Simulation summary

PBEsol on rescaled r2SCAN geometries run on IrAl in Pm-3m, P hopping between interstitial positions (remark: not checked against measurements; the real crystal is probably full of vacancies, unlike this ideal one; the small cell strains the interstitial, raising its energy; the small cell strains the saddle, raising its energy) finished: migration barrier for diffusion in three dimensions (without zero-point energy) = 0.64 eV, migration barrier for diffusion in three dimensions (with zero-point energy from r2SCAN) = 0.62 eV
r2SCAN+rVV10 on rescaled r2SCAN geometries run on Ni3Si in Pm-3m, H hopping between interstitial positions (remark: not checked against measurements) finished: migration barrier for diffusion in three dimensions (without zero-point energy) = 1.39 eV, migration barrier for diffusion in three dimensions (with zero-point energy from r2SCAN) = 1.38 eV